First-principles data

Pt2Si (No. 139), randomly located silicon vacancy defects (V_Si), 6.1 per 100 lattice sites, or 18% of the Si sites, atoms at rest, averaged over directions / LDA + Kubo-Greenwood on PBEsol geometries (remark: not checked against measurements; spin-orbit coupling, which is left out, would probably raise it; even the perfect host changes shape in PBEsol, so it may not keep this structure) / ρ0 18.3 μΩ-cm / residual resistivity per unit defect concentration 3.0 μΩ cm per % of sites
Al2Cu (No. 140), randomly located aluminum vacancy defects (V_Al), 6.2 per 100 lattice sites, or 9% of the Al sites, atoms at rest, averaged over directions / r2SCAN + Kubo-Greenwood on PBEsol geometries (remark: not checked against measurements) / ρ0 28.0 μΩ-cm / residual resistivity per unit defect concentration 4.5 μΩ cm per % of sites